DFT results

1. clean CoSi2(111) surface with Si–Co–Si trilayer termination, surface Co atom (bonded to 7 Si, and to Al of the adsorbate; 0.6 Å below the adsorbate-free surface's top heavy atom; one of 2 alike) beside reacted AlHMe2 (split into CH3Al (on Co and Si), H (on Co and Si) and CH3 (on Si)), coverage 0.91 per nm²: r2SCAN+rVV10 (remark: other products may be lower) Co-Si bond length (min) 2.24 Å, distance from Co to its farthest bonded Si neighbor 2.36 Å, Co–Al bond length to the adsorbate 2.72 Å